| compound | space group | case | theory | result |
|---|---|---|---|---|
| HfTi2NbN4 | Pmm2, orthorhombic | at p = 4.5 GPa | PBE | d_max from Nb to its first coordination shell 2.262 angstrom; change in cell volume -1.584 % |
| NbMoSe4 | Cm | +1.5% uniaxial strain along [100] | r²SCAN+D3(BJ) | d_max from Nb to its first coordination shell 2.594 angstrom; mean transverse normal strain -0.121 % |